Calculated properties

Within r2SCAN meta-GGA, MgV2Pd9 in P4/mmm is found to have a net magnetization of 0.0 μB per atom.
monoclinic potassium iron indium fluoride KFeInF6 in C2/c was studied in r2SCAN+U, where its a-axis hole effective mass equals 48 m0.